Relaxed structures from a DFT study of an As vacancy near the interface of pseudomorphic Al0.25Ga0.75As on GaAs(001)

They can include metastable forms and reference structures, such as a clean host or a free molecule. Learned potentials proposed many of the starting structures, and made any amorphous part.

A periodic cell (Al12As95Ga84, charge +3), relaxed in r2SCAN:
191
Lattice="11.3359 0 0 0 11.3359 0 0 0 34.0223" pbc="T T T"
As 1.416 1.414 0.669
As 7.083 1.415 0.675
As 4.255 4.252 0.669
As 9.916 4.252 0.669
As 1.416 7.088 0.669
As 7.084 7.087 0.675
As 4.253 9.921 0.675
As 9.917 9.92 0.675
Ga 2.838 0.006 2.066
Ga 5.662 2.83 2.066
Ga 11.325 2.824 2.057
Ga 2.845 5.68 2.056
Ga 8.507 5.673 2.066
Ga 5.674 8.509 2.072
Ga 11.331 8.497 2.066
Ga 8.495 11.33 2.072
As 4.253 1.415 3.509
As 9.916 1.414 3.503
As 1.416 4.252 3.469
As 7.084 4.252 3.492
As 4.254 7.088 3.503
As 9.916 7.088 3.509
As 1.416 9.92 3.492
As 7.084 9.92 3.514
Ga 5.668 0 4.91
Ga 2.819 2.849 4.86
Ga 8.475 2.816 4.886
Ga 0.014 5.654 4.861
Ga 5.694 5.687 4.886
Ga 2.852 8.529 4.886
Ga 8.501 8.503 4.91
Ga 11.317 11.31 4.886
As 1.454 1.396 6.32
As 7.079 1.416 6.35
As 4.272 4.215 6.32
As 9.896 4.289 6.319
As 1.379 7.108 6.319
As 7.09 7.088 6.349
As 4.253 9.925 6.349
As 9.916 9.915 6.349
Ga 11.04 2.54 7.474
Ga 3.128 5.964 7.474
Ga 5.7 2.843 7.775
Ga 8.469 5.66 7.775
Ga 0.008 8.535 7.775
Ga 5.688 8.523 7.751
Ga 2.825 11.304 7.775
Ga 8.481 11.316 7.751
As 4.271 1.397 9.166
As 9.894 1.393 9.238
As 7.085 4.251 9.201
As 4.275 7.11 9.238
As 9.898 7.106 9.166
As 1.417 9.919 9.201
As 7.085 9.919 9.2
Ga 8.466 2.838 10.627
Ga 5.702 5.664 10.627
Ga 2.83 8.537 10.627
Ga 8.482 8.521 10.648
Ga 0.003 11.301 10.627
Ga 5.687 11.317 10.648
Ga 3.122 2.546 10.93
Ga 11.047 5.957 10.93
As 1.373 1.394 12.079
As 7.087 1.413 12.054
As 9.896 4.208 12.079
As 4.274 4.295 12.079
As 1.46 7.108 12.079
As 7.081 7.089 12.054
As 4.255 9.916 12.054
As 9.914 9.922 12.054
Ga 8.5 -0.001 13.495
Ga 0.01 2.845 13.543
Ga 5.692 2.818 13.515
Ga 2.823 5.657 13.543
Ga 8.477 5.684 13.515
Ga 5.669 8.503 13.495
Ga 11.32 8.527 13.515
Ga 2.849 11.312 13.515
As 4.252 1.416 14.898
As 9.913 1.413 14.899
As 1.417 4.251 14.928
As 7.085 4.251 14.91
As 4.254 7.09 14.899
As 9.916 7.087 14.898
As 1.417 9.918 14.91
As 7.085 9.919 14.892
Ga 11.331 0.004 16.336
Ga 2.843 2.825 16.347
Ga 8.505 2.83 16.341
Ga 5.664 5.673 16.336
Ga 11.326 5.677 16.343
Ga 2.838 8.498 16.341
Ga 8.496 8.507 16.332
Ga 5.672 11.331 16.328
As 1.416 1.413 17.732
As 7.082 1.414 17.727
As 4.255 4.251 17.732
As 9.918 4.254 17.732
As 1.413 7.086 17.732
As 7.084 7.085 17.727
As 4.254 9.922 17.727
As 9.918 9.92 17.727
Ga 8.501 0 19.155
Ga 0 2.834 19.157
Ga 5.67 2.833 19.158
Ga 2.834 5.668 19.157
Ga 8.499 5.67 19.158
Ga 5.668 8.503 19.155
Ga 11.334 8.505 19.158
Ga 2.835 11.333 19.158
As 4.248 1.42 20.556
As 9.915 1.42 20.555
As 1.42 4.248 20.556
As 7.087 4.248 20.558
As 4.248 7.088 20.555
As 9.915 7.089 20.556
As 1.42 9.916 20.558
As 7.088 9.916 20.556
Al -0.001 0.001 21.97
Al 5.668 0 21.97
Ga 2.834 2.834 21.988
Ga 8.502 2.834 21.988
Al -0.001 5.669 21.97
Al 5.667 5.668 21.97
Ga 2.833 8.502 21.988
Ga 8.501 8.503 21.988
As 1.411 1.413 23.383
As 7.08 1.412 23.383
As 4.255 4.256 23.383
As 9.924 4.256 23.383
As 1.412 7.08 23.383
As 7.079 7.08 23.383
As 4.255 9.924 23.382
As 9.923 9.924 23.383
Ga 2.834 0 24.801
Ga 8.502 0 24.801
Ga 0 2.835 24.801
Ga 5.668 2.834 24.8
Ga 2.833 5.668 24.801
Ga 8.502 5.668 24.8
Ga -0.001 8.502 24.8
Ga 5.667 8.502 24.801
As 4.249 1.419 26.212
As 9.917 1.419 26.212
As 1.418 4.25 26.212
As 7.086 4.25 26.212
As 4.249 7.087 26.212
As 9.917 7.087 26.212
As 1.418 9.918 26.212
As 7.086 9.918 26.212
Al -0.001 0 27.616
Al 5.668 0.001 27.616
Ga 2.833 2.835 27.627
Ga 8.501 2.834 27.627
Al 0 5.668 27.617
Al 5.668 5.669 27.616
Ga 2.834 8.502 27.627
Ga 8.501 8.502 27.627
As 1.413 1.414 29.038
As 7.081 1.414 29.038
As 4.254 4.255 29.038
As 9.922 4.255 29.038
As 1.413 7.082 29.038
As 7.081 7.082 29.038
As 4.254 9.923 29.038
As 9.922 9.923 29.038
Ga 2.833 0.001 30.442
Ga 8.501 0 30.443
Ga 5.667 2.835 30.442
Ga 11.334 2.833 30.443
Ga 2.835 5.67 30.443
Ga 8.502 5.668 30.442
Ga -0.001 8.502 30.442
Ga 5.668 8.503 30.443
As 4.25 1.417 31.868
As 9.918 1.417 31.87
As 1.416 4.252 31.867
As 7.084 4.252 31.866
As 4.251 7.086 31.87
As 9.918 7.086 31.868
As 1.416 9.92 31.866
As 7.084 9.919 31.869
Al 5.667 0.001 33.266
Ga 2.833 2.835 33.263
Ga 8.497 2.833 33.264
Al 0 5.668 33.264
Al 5.672 5.67 33.265
Ga 2.835 8.507 33.264
Ga 8.502 8.503 33.266
Al 11.334 11.333 33.265

A periodic cell (Al12As95Ga84, net moment 1 μB), relaxed in r2SCAN:
191
Lattice="11.3359 0 0 0 11.3359 0 0 0 34.0223" pbc="T T T"
As 1.434 1.377 0.73
As 7.098 1.394 0.717
As 4.275 4.227 0.724
As 9.936 4.23 0.72
As 1.429 7.059 0.718
As 7.1 7.053 0.726
As 4.266 9.895 0.719
As 9.942 9.895 0.724
Ga 0.023 2.812 2.138
Ga 2.844 5.636 2.139
Ga 5.678 8.473 2.14
Ga 8.52 11.315 2.136
Ga 5.696 2.81 2.152
Ga 8.52 5.638 2.155
Ga 0.019 8.473 2.153
Ga 2.846 11.286 2.162
As 7.104 9.89 3.546
As 4.265 1.39 3.553
As 9.946 1.392 3.551
As 1.429 4.229 3.562
As 7.117 4.221 3.588
As 4.261 7.049 3.557
As 9.951 7.046 3.575
As 1.44 9.855 3.601
Ga 2.851 2.808 4.972
Ga 8.569 2.81 5.004
Ga 0.028 5.636 5.018
Ga 5.67 5.643 4.983
Ga 2.841 8.396 5.038
Ga 8.523 8.473 4.963
Ga 0.016 11.315 4.976
Ga 5.684 11.304 4.956
As 1.429 1.408 6.392
As 7.12 1.379 6.361
As 4.25 4.221 6.402
As 7.104 7.058 6.38
As 4.268 9.88 6.37
As 9.946 9.881 6.381
As 10.013 4.199 6.471
As 1.474 6.927 6.524
Ga 5.689 2.789 7.752
Ga 8.503 5.611 7.781
Ga 0.06 8.481 7.784
Ga 5.677 8.475 7.786
Ga 2.865 11.322 7.761
Ga 8.521 11.308 7.783
Ga 0.165 2.836 7.984
Ga 2.83 5.396 8.082
As 9.911 1.403 9.203
As 4.19 1.483 9.165
As 7.052 4.251 9.198
As 4.257 7.077 9.21
As 9.886 7.113 9.165
As 1.415 9.947 9.198
As 7.049 9.945 9.191
Ga 2.576 3.219 10.067
Ga 0.005 0.043 10.634
Ga 5.614 0.058 10.6
Ga 8.47 2.825 10.572
Ga 5.652 5.685 10.644
Ga 2.847 8.533 10.574
Ga 8.467 8.551 10.629
Ga 11.107 5.897 10.833
As 1.461 1.595 11.846
As 4.13 4.236 11.891
As 7.058 1.439 12.017
As 9.876 4.227 12.04
As 1.443 7.128 12.04
As 7.075 7.112 12.034
As 9.913 9.948 12.026
As 4.231 9.953 12.016
Ga 2.806 0.116 13.339
Ga 8.482 0.025 13.437
Ga 0.036 2.829 13.406
Ga 5.584 2.866 13.362
Ga 2.848 5.648 13.419
Ga 5.649 8.536 13.439
Ga 8.471 5.703 13.462
Ga 11.311 8.546 13.458
As 4.225 1.45 14.833
As 9.914 1.447 14.831
As 1.404 4.271 14.847
As 7.029 4.261 14.817
As 4.231 7.105 14.838
As 1.419 9.995 14.804
As 9.911 7.105 14.864
As 7.071 9.943 14.855
Ga 8.477 2.858 16.241
Ga 2.818 8.546 16.238
Ga 5.647 0.029 16.255
Ga 11.321 0.027 16.255
Ga 2.818 2.857 16.267
Ga 5.649 5.692 16.26
Ga 11.33 5.684 16.272
Ga 8.486 8.525 16.277
As 1.403 1.434 17.682
As 7.071 1.438 17.673
As 4.24 4.272 17.683
As 9.899 4.268 17.674
As 1.409 7.118 17.67
As 7.069 7.098 17.683
As 4.239 9.943 17.675
As 9.914 9.943 17.681
Ga 2.821 0.017 19.102
Ga 8.49 0.02 19.097
Ga 11.319 2.849 19.097
Ga 5.659 2.853 19.101
Ga 2.824 5.694 19.096
Ga 8.49 5.682 19.103
Ga 5.654 8.52 19.099
Ga 11.327 8.521 19.101
As 4.243 1.432 20.521
As 9.908 1.431 20.524
As 1.409 4.266 20.515
As 7.08 4.261 20.526
As 4.242 7.102 20.525
As 9.911 7.1 20.521
As 1.413 9.93 20.526
As 7.079 9.931 20.52
Al 5.661 0.01 21.938
Al 11.328 0.01 21.939
Ga 2.826 2.847 21.946
Al 5.661 5.679 21.939
Al 11.329 5.679 21.937
Ga 8.495 8.513 21.95
Ga 8.495 2.844 21.954
Ga 2.827 8.512 21.954
As 1.411 1.419 23.363
As 7.078 1.417 23.366
As 4.252 4.261 23.364
As 9.921 4.261 23.365
As 1.41 7.085 23.366
As 7.079 7.086 23.365
As 4.254 9.929 23.366
As 9.921 9.928 23.365
Ga 2.832 0.004 24.789
Ga 8.5 0.002 24.79
Ga 5.665 2.837 24.789
Ga 11.334 2.837 24.789
Ga 2.832 5.67 24.79
Ga 8.5 5.671 24.79
Ga 5.666 8.505 24.79
Ga 11.334 8.504 24.79
As 4.252 1.416 26.212
As 9.92 1.416 26.211
As 1.421 4.247 26.212
As 7.088 4.247 26.212
As 4.252 7.083 26.212
As 9.92 7.084 26.213
As 1.421 9.915 26.212
As 7.089 9.915 26.212
Ga 2.837 2.829 27.64
Ga 8.505 2.828 27.64
Al 0.003 5.662 27.629
Al 5.67 5.663 27.628
Ga 2.837 8.496 27.641
Ga 8.504 8.497 27.64
Al 0.002 11.331 27.628
Al 5.67 11.331 27.628
As 1.42 1.403 29.054
As 7.088 1.402 29.055
As 4.262 4.245 29.054
As 9.931 4.244 29.055
As 1.42 7.069 29.056
As 7.087 7.071 29.054
As 4.263 9.912 29.054
As 9.93 9.913 29.054
Ga 0.009 2.821 30.481
Ga 5.676 2.821 30.478
Ga 2.842 5.652 30.482
Ga 8.509 5.656 30.477
Ga 0.007 8.489 30.478
Ga 5.676 8.489 30.48
Ga 2.841 11.323 30.477
Ga 8.509 11.322 30.48
As 4.263 1.399 31.899
As 9.931 1.399 31.902
As 1.432 4.228 31.909
As 7.097 4.233 31.899
As 4.263 7.067 31.902
As 9.928 7.069 31.9
As 1.429 9.901 31.899
As 7.098 9.899 31.905
Ga 2.851 2.805 33.335
Ga 8.515 2.816 33.324
Al 0.01 5.649 33.318
Al 5.681 5.647 33.32
Ga 2.844 8.481 33.324
Ga 8.515 8.48 33.331
Al 0.013 11.314 33.32
Al 5.678 11.316 33.319

A periodic cell (Al12As95Ga84, net moment 1 μB), relaxed in r2SCAN:
191
Lattice="11.3359 0 0 0 11.3359 0 0 0 34.0223" pbc="T T T"
As 1.4 1.44 0.719
As 7.064 1.445 0.727
As 4.24 4.279 0.721
As 9.9 4.282 0.725
As 1.394 7.122 0.731
As 7.066 7.106 0.718
As 4.233 9.951 0.725
As 9.909 9.951 0.72
Ga 8.492 0.031 2.142
Ga 11.325 2.868 2.14
Ga 2.811 5.692 2.139
Ga 5.65 8.526 2.137
Ga 2.815 0.031 2.153
Ga 5.65 2.866 2.156
Ga 8.475 5.694 2.153
Ga 11.323 8.555 2.164
As 7.065 9.951 3.547
As 4.22 1.457 3.575
As 9.91 1.454 3.559
As 1.404 4.276 3.563
As 7.054 4.284 3.589
As 4.225 7.111 3.552
As 9.906 7.113 3.554
As 1.393 9.987 3.602
Ga 5.647 0.032 4.965
Ga 11.328 0.108 5.041
Ga 2.805 2.868 5.018
Ga 8.501 2.862 4.983
Ga 5.602 5.694 5.005
Ga 11.32 5.696 4.974
Ga 2.818 8.525 4.975
Ga 8.486 8.536 4.957
As 7.066 1.446 6.381
As 9.92 4.283 6.404
As 1.405 7.097 6.392
As 7.049 7.125 6.362
As 4.224 9.959 6.382
As 9.902 9.96 6.371
As 1.36 1.578 6.526
As 4.16 4.305 6.469
Ga 2.773 0.023 7.785
Ga 8.494 0.029 7.788
Ga 5.667 2.892 7.782
Ga 8.479 5.715 7.753
Ga 5.649 8.533 7.784
Ga 11.305 8.517 7.763
Ga 2.672 5.668 7.981
Ga 0.005 3.11 8.085
As 4.283 1.392 9.166
As 9.914 1.428 9.211
As 7.118 4.252 9.199
As 9.978 7.021 9.166
As 4.259 7.101 9.203
As 1.419 9.893 9.2
As 7.121 9.896 9.192
Ga 0.251 5.284 10.07
Ga 8.517 2.818 10.646
Ga 5.699 5.679 10.573
Ga 8.555 8.446 10.601
Ga 2.828 8.461 10.634
Ga 5.701 11.29 10.629
Ga 11.322 11.307 10.576
Ga 3.058 2.612 10.829
As 1.373 6.907 11.846
As 10.037 4.267 11.895
As 1.39 1.376 12.041
As 7.093 1.391 12.036
As 4.293 4.277 12.04
As 7.111 7.065 12.019
As 4.256 9.891 12.027
As 9.939 9.886 12.017
Ga 0.027 8.386 13.339
Ga 11.321 2.855 13.421
Ga 8.584 5.637 13.365
Ga 2.798 5.674 13.407
Ga 5.687 8.478 13.438
Ga 8.52 11.303 13.44
Ga 5.698 2.8 13.462
Ga 2.858 11.294 13.459
As 9.937 1.399 14.839
As 1.43 4.231 14.848
As 7.14 4.242 14.819
As 4.254 7.057 14.832
As 9.943 7.054 14.834
As 1.415 9.842 14.805
As 4.257 1.399 14.865
As 7.099 9.895 14.856
Ga 5.692 5.645 16.239
Ga 0.015 11.292 16.235
Ga 2.839 2.82 16.277
Ga 8.52 2.811 16.265
Ga 0.015 5.646 16.264
Ga 2.848 8.476 16.26
Ga 8.523 8.474 16.26
Ga 5.683 11.314 16.274
As 1.421 1.382 17.671
As 7.096 1.402 17.684
As 4.273 4.239 17.675
As 9.932 4.235 17.684
As 1.427 7.066 17.683
As 7.095 7.062 17.674
As 4.259 9.9 17.682
As 9.934 9.9 17.677
Ga 0.009 2.809 19.096
Ga 5.678 2.821 19.104
Ga 2.851 5.654 19.099
Ga 8.51 5.651 19.102
Ga 0.012 8.487 19.103
Ga 5.679 8.483 19.098
Ga 2.842 11.319 19.102
Ga 8.515 11.319 19.1
As 4.255 1.408 20.523
As 9.923 1.406 20.526
As 1.428 4.233 20.516
As 7.093 4.239 20.527
As 4.257 7.076 20.526
As 9.922 7.076 20.523
As 1.425 9.906 20.527
As 7.094 9.905 20.521
Al 0.008 5.656 21.934
Al 5.674 5.66 21.942
Al 0.006 11.327 21.942
Al 5.674 11.327 21.937
Ga 2.84 2.826 21.952
Ga 8.508 2.825 21.954
Ga 2.841 8.494 21.954
Ga 8.508 8.493 21.952
As 1.415 1.41 23.367
As 7.082 1.408 23.366
As 4.257 4.252 23.366
As 9.927 4.252 23.365
As 1.414 7.075 23.364
As 7.083 7.078 23.367
As 4.258 9.921 23.366
As 9.925 9.92 23.367
Ga 2.836 0 24.791
Ga 8.503 -0.001 24.791
Ga 0.002 2.834 24.791
Ga 5.669 2.833 24.791
Ga 2.835 5.667 24.79
Ga 8.505 5.667 24.79
Ga 0.002 8.5 24.79
Ga 5.67 8.502 24.791
As 4.246 1.423 26.214
As 9.915 1.423 26.213
As 1.416 4.254 26.213
As 7.084 4.254 26.213
As 4.247 7.091 26.213
As 9.915 7.091 26.213
As 1.416 9.922 26.213
As 7.083 9.922 26.213
Al 5.665 0.007 27.629
Al 11.333 0.008 27.63
Ga 2.83 2.842 27.642
Ga 8.499 2.841 27.641
Al 5.665 5.675 27.629
Al 11.333 5.675 27.629
Ga 2.831 8.509 27.641
Ga 8.499 8.509 27.641
As 1.405 1.427 29.058
As 7.074 1.425 29.055
As 4.247 4.268 29.056
As 9.916 4.268 29.055
As 1.405 7.093 29.055
As 7.073 7.094 29.056
As 4.248 9.935 29.055
As 9.915 9.936 29.055
Ga 2.827 0.015 30.479
Ga 8.494 0.015 30.481
Ga 5.66 2.848 30.478
Ga 11.328 2.852 30.483
Ga 2.825 5.683 30.482
Ga 8.494 5.683 30.479
Ga 5.66 8.518 30.482
Ga 11.328 8.517 30.478
As 4.24 1.437 31.902
As 9.905 1.439 31.903
As 1.404 4.275 31.909
As 7.074 4.269 31.9
As 4.237 7.106 31.903
As 9.906 7.106 31.901
As 1.406 9.938 31.9
As 7.074 9.939 31.906
Al 5.656 0.023 33.324
Al 11.326 0.023 33.317
Ga 2.824 2.855 33.327
Ga 8.488 2.857 33.329
Al 5.655 5.688 33.317
Al 11.32 5.698 33.328
Ga 2.82 8.526 33.329
Ga 8.492 8.523 33.329

A periodic cell (Al12As95Ga84, charge -1), relaxed in r2SCAN:
191
Lattice="11.3359 0 0 0 11.3359 0 0 0 34.0223" pbc="T T T"
As 1.448 1.373 0.729
As 7.113 1.386 0.715
As 4.296 4.22 0.729
As 9.959 4.222 0.715
As 1.446 7.045 0.714
As 7.12 7.045 0.728
As 4.282 9.891 0.715
As 9.959 9.884 0.728
Ga 0.041 2.807 2.149
Ga 2.861 5.627 2.149
Ga 5.694 8.468 2.143
Ga 8.536 11.31 2.142
Ga 5.722 2.806 2.166
Ga 8.549 5.63 2.159
Ga 0.038 8.455 2.159
Ga 2.862 11.282 2.166
As 7.122 9.881 3.546
As 4.279 1.389 3.553
As 9.961 1.385 3.553
As 1.444 4.224 3.572
As 7.162 4.21 3.591
As 4.282 7.043 3.553
As 9.978 7.026 3.588
As 1.458 9.842 3.59
Ga 2.865 2.803 4.992
Ga 8.618 2.815 5.041
Ga 5.704 5.632 4.969
Ga 2.853 8.385 5.041
Ga 8.543 8.46 4.967
Ga 0.036 11.3 4.969
Ga 5.7 11.303 4.955
Ga 0.051 5.617 5.062
As 1.422 1.391 6.381
As 7.134 1.379 6.357
As 4.276 4.246 6.381
As 7.128 7.047 6.38
As 4.289 9.869 6.357
As 9.957 9.875 6.38
As 10.079 4.157 6.54
As 1.511 6.925 6.54
Ga 5.688 2.791 7.737
Ga 2.877 11.315 7.737
Ga 8.525 5.588 7.786
Ga 0.08 8.479 7.786
Ga 5.707 8.485 7.786
Ga 8.519 11.297 7.786
Ga 0.248 2.769 8.127
Ga 2.898 5.421 8.128
As 4.136 1.532 9.136
As 9.889 1.362 9.211
As 7.045 4.251 9.197
As 4.306 7.116 9.211
As 9.88 7.123 9.165
As 1.417 9.959 9.197
As 7.034 9.97 9.197
Ga 2.335 3.332 9.649
Ga 5.567 0.101 10.589
Ga 8.461 2.813 10.56
Ga 2.856 8.544 10.561
Ga 8.448 8.556 10.629
Ga 0.007 0.045 10.666
Ga 5.624 5.662 10.666
Ga 11.085 5.92 10.856
As 1.484 1.615 11.816
As 4.054 4.186 11.818
As 7.035 1.452 12.019
As 9.874 4.215 12.037
As 1.454 7.132 12.038
As 7.068 7.102 12.032
As 9.902 9.937 12.032
As 4.217 9.969 12.02
Ga 2.767 0.13 13.327
Ga 5.538 2.901 13.327
Ga 8.467 0.027 13.425
Ga 0.048 2.798 13.386
Ga 2.87 5.622 13.386
Ga 5.642 8.537 13.425
Ga 8.466 5.694 13.455
Ga 11.31 8.539 13.455
As 4.218 1.45 14.82
As 9.902 1.446 14.826
As 1.401 4.268 14.832
As 7.017 4.254 14.809
As 4.222 7.103 14.827
As 7.064 9.94 14.85
As 1.414 9.988 14.809
As 9.91 7.095 14.862
Ga 5.637 0.031 16.238
Ga 11.311 0.023 16.244
Ga 2.814 2.855 16.248
Ga 8.466 2.855 16.23
Ga 5.645 5.693 16.244
Ga 2.813 8.539 16.23
Ga 11.332 5.672 16.26
Ga 8.483 8.521 16.264
As 1.399 1.431 17.674
As 7.065 1.432 17.669
As 4.237 4.269 17.674
As 9.896 4.261 17.668
As 1.407 7.108 17.668
As 7.067 7.095 17.678
As 4.236 9.939 17.669
As 9.909 9.937 17.678
Ga 2.818 0.013 19.089
Ga 8.486 0.015 19.088
Ga 5.654 2.85 19.089
Ga 11.316 2.844 19.088
Ga 2.824 5.687 19.088
Ga 8.489 5.678 19.092
Ga 5.652 8.518 19.088
Ga 11.326 8.514 19.092
As 4.241 1.426 20.517
As 9.908 1.424 20.52
As 1.409 4.259 20.512
As 7.079 4.255 20.521
As 4.243 7.096 20.52
As 9.91 7.093 20.518
As 1.412 9.924 20.521
As 7.078 9.925 20.518
Al 5.661 0.007 21.931
Al 11.33 0.005 21.933
Ga 2.826 2.841 21.939
Ga 8.496 2.838 21.945
Al 5.663 5.674 21.933
Al 11.331 5.673 21.931
Ga 2.829 8.508 21.945
Ga 8.496 8.507 21.942
As 1.414 1.413 23.361
As 7.081 1.411 23.362
As 4.255 4.254 23.36
As 9.925 4.254 23.362
As 1.414 7.079 23.362
As 7.083 7.08 23.362
As 4.257 9.923 23.362
As 9.924 9.921 23.362
Ga 0.003 2.831 24.785
Ga 5.67 2.831 24.785
Ga 2.837 5.665 24.785
Ga 8.506 5.665 24.786
Ga 0.003 8.498 24.786
Ga 5.671 8.499 24.785
Ga 2.836 11.334 24.785
Ga 8.504 11.333 24.785
As 4.259 1.409 26.209
As 9.926 1.409 26.209
As 1.427 4.24 26.21
As 7.096 4.24 26.209
As 4.259 7.077 26.209
As 9.927 7.076 26.211
As 1.427 9.908 26.209
As 7.095 9.909 26.21
Ga 2.845 2.823 27.638
Ga 8.514 2.822 27.639
Al 0.011 5.656 27.628
Al 5.679 5.657 27.625
Ga 2.845 8.49 27.639
Ga 8.513 8.491 27.638
Al 0.01 11.325 27.625
Al 5.679 11.325 27.627
As 1.43 1.394 29.051
As 7.098 1.395 29.053
As 4.273 4.238 29.051
As 9.942 4.237 29.054
As 1.431 7.062 29.054
As 7.098 7.064 29.051
As 4.273 9.905 29.053
As 9.94 9.906 29.051
Ga 0.022 2.812 30.482
Ga 5.688 2.815 30.479
Ga 2.855 5.645 30.482
Ga 8.521 5.649 30.479
Ga 0.018 8.483 30.479
Ga 5.688 8.482 30.481
Ga 2.852 11.316 30.479
Ga 8.521 11.316 30.481
As 4.275 1.392 31.897
As 9.944 1.39 31.901
As 1.45 4.218 31.904
As 7.11 4.226 31.899
As 4.277 7.06 31.901
As 9.942 7.061 31.899
As 1.442 9.893 31.899
As 7.112 9.892 31.903
Ga 2.869 2.799 33.343
Ga 8.531 2.809 33.329
Al 0.029 5.639 33.315
Al 5.697 5.641 33.325
Ga 2.859 8.473 33.329
Ga 8.53 8.474 33.337
Al 0.027 11.307 33.325
Al 5.693 11.311 33.32

A periodic cell (Al12As95Ga84, charge +3), relaxed in r2SCAN:
191
Lattice="11.3359 0 0 0 11.3359 0 0 0 34.0223" pbc="T T T"
As 1.414 1.412 0.702
As 7.082 1.416 0.706
As 4.257 4.255 0.702
As 9.916 4.251 0.702
As 1.417 7.088 0.702
As 7.084 7.084 0.706
As 4.252 9.922 0.706
As 9.921 9.92 0.706
Ga 2.835 0.003 2.123
Ga 5.665 2.833 2.123
Ga 11.324 2.823 2.115
Ga 2.845 5.68 2.115
Ga 8.505 5.67 2.123
Ga 5.673 8.508 2.123
Ga 11.334 8.499 2.123
Ga 8.497 11.331 2.123
As 4.251 1.417 3.544
As 9.912 1.41 3.544
As 1.416 4.252 3.507
As 7.084 4.252 3.541
As 4.258 7.092 3.544
As 9.92 7.084 3.544
As 1.416 9.92 3.541
As 7.084 9.92 3.545
Ga 2.818 2.849 4.922
Ga 0.015 5.653 4.923
Ga 5.668 0 4.96
Ga 8.478 2.813 4.955
Ga 5.691 5.689 4.956
Ga 2.855 8.525 4.955
Ga 8.502 8.502 4.959
Ga 11.315 11.313 4.955
As 1.448 1.402 6.36
As 7.066 1.416 6.392
As 4.266 4.22 6.359
As 9.903 4.283 6.359
As 1.386 7.101 6.36
As 7.103 7.087 6.392
As 4.252 9.938 6.392
As 9.917 9.901 6.392
Ga 11.106 2.606 7.59
Ga 3.064 5.898 7.589
Ga 2.852 0.017 7.837
Ga 5.651 2.816 7.837
Ga 8.518 5.687 7.837
Ga 5.695 8.53 7.786
Ga 11.318 8.486 7.837
Ga 8.474 11.309 7.786
As 9.886 1.385 9.25
As 7.085 4.251 9.208
As 4.283 7.118 9.25
As 1.417 9.919 9.208
As 7.085 9.919 9.237
As 4.114 1.553 9.258
As 10.055 6.949 9.258
Ga 2.522 3.146 10.536
Ga 0.312 5.356 10.535
Ga 5.608 0.06 10.619
Ga 8.561 8.443 10.619
Ga 8.495 2.86 10.653
Ga 5.674 5.643 10.653
Ga 2.808 8.509 10.653
Ga 0.025 11.33 10.653
As 7.075 1.419 12.03
As 1.41 1.472 12.011
As 9.974 4.245 12.011
As 4.196 4.257 12.011
As 1.422 7.03 12.011
As 7.094 7.083 12.03
As 4.248 9.929 12.03
As 9.921 9.91 12.03
Ga 2.833 0.03 13.43
Ga 5.638 2.835 13.43
Ga 8.531 5.667 13.43
Ga 0.001 8.473 13.43
Ga 11.314 2.813 13.474
Ga 2.855 5.69 13.475
Ga 5.674 8.508 13.45
Ga 8.495 11.33 13.45
As 7.085 4.251 14.83
As 1.417 9.919 14.83
As 4.244 1.424 14.861
As 9.904 1.404 14.874
As 1.417 4.25 14.857
As 4.264 7.099 14.875
As 9.924 7.079 14.861
As 7.085 9.919 14.865
Ga 5.664 0.004 16.282
Ga 2.827 2.841 16.289
Ga 8.487 2.836 16.282
Ga 0.006 5.662 16.285
Ga 5.681 5.667 16.279
Ga 2.832 8.516 16.282
Ga 8.505 8.499 16.285
Ga 0.001 11.322 16.279
As 1.413 1.41 17.688
As 7.078 1.418 17.694
As 4.257 4.254 17.688
As 9.915 4.251 17.688
As 1.417 7.089 17.688
As 7.088 7.081 17.694
As 4.25 9.926 17.694
As 9.922 9.915 17.694
Ga 2.832 0.003 19.124
Ga 8.502 0.001 19.118
Ga 5.665 2.836 19.124
Ga 11.332 2.831 19.116
Ga 2.837 5.671 19.116
Ga 8.504 5.667 19.124
Ga 0.001 8.5 19.124
Ga 5.667 8.502 19.118
As 4.246 1.422 20.533
As 9.915 1.419 20.529
As 1.419 4.249 20.524
As 7.087 4.248 20.532
As 4.248 7.089 20.529
As 9.917 7.086 20.533
As 1.419 9.916 20.532
As 7.087 9.916 20.528
Al -0.001 0.001 21.954
Al 5.668 0 21.953
Ga 2.831 2.837 21.967
Ga 8.502 2.834 21.968
Al 0.002 5.666 21.953
Al 5.667 5.669 21.954
Ga 2.834 8.502 21.968
Ga 8.501 8.503 21.967
As 1.412 1.415 23.369
As 7.081 1.414 23.369
As 4.253 4.255 23.369
As 9.922 4.254 23.369
As 1.414 7.081 23.369
As 7.081 7.083 23.369
As 4.254 9.922 23.369
As 9.921 9.922 23.369
Ga 2.833 0.001 24.801
Ga 8.501 0 24.802
Ga -0.001 2.834 24.802
Ga 5.667 2.834 24.801
Ga 2.834 5.669 24.802
Ga 8.502 5.668 24.801
Ga 0 8.502 24.801
Ga 5.668 8.502 24.802
As 4.248 1.419 26.211
As 9.916 1.419 26.211
As 1.418 4.249 26.211
As 7.086 4.249 26.21
As 4.249 7.088 26.211
As 9.917 7.087 26.211
As 1.419 9.917 26.21
As 7.087 9.917 26.211
Al -0.001 0 27.634
Al 5.667 0.001 27.634
Ga 2.833 2.835 27.646
Ga 8.501 2.834 27.646
Al 0 5.668 27.633
Al 5.668 5.669 27.634
Ga 2.834 8.503 27.646
Ga 8.502 8.502 27.646
As 1.413 1.415 29.049
As 7.081 1.414 29.049
As 4.253 4.255 29.049
As 9.922 4.254 29.049
As 1.414 7.082 29.049
As 7.082 7.083 29.049
As 4.254 9.923 29.049
As 9.921 9.922 29.049
Ga 2.833 0.002 30.477
Ga 8.501 0 30.478
Ga -0.001 2.834 30.478
Ga 5.666 2.835 30.477
Ga 2.834 5.669 30.478
Ga 8.503 5.668 30.477
Ga 0 8.501 30.477
Ga 5.668 8.503 30.478
As 4.249 1.419 31.89
As 9.917 1.418 31.891
As 1.417 4.25 31.891
As 7.086 4.25 31.887
As 4.25 7.087 31.891
As 9.918 7.086 31.89
As 1.418 9.918 31.887
As 7.085 9.918 31.892
Al 5.667 0.001 33.309
Ga 2.833 2.835 33.316
Ga 8.498 2.833 33.313
Al 0 5.668 33.31
Al 5.671 5.67 33.306
Ga 2.835 8.506 33.313
Ga 8.502 8.502 33.316
Al 11.335 11.333 33.306
